DFT results

We ran AM05 on copper cobalt oxide (CuCo$_{7}$O$_{8}$) (R$\bar{3}$m, No. 166) (fixed LiCo$_{7}$O$_{8}$ cell) and found that its magnetization M is 0.0 Bohr magnetons per atom.
When niobium tantalum vanadium oxide (NbTaV$_{2}$O$_{8}$) (Pm, No. 6) is calculated with revPBE, the magnetization M is 0.3 Bohr magnetons per atom.
When TaReS2Se2 (P-6m2) is calculated with r²SCAN, the magnetization M is 0.1 Bohr magnetons per atom.
We ran optB88-vdW on strontium manganese cobalt oxide (Sr$_{2}$MnCoO$_{6}$) (Fm$\bar{3}$m, No. 225) and found that its magnetization M is 0.5 Bohr magnetons per atom.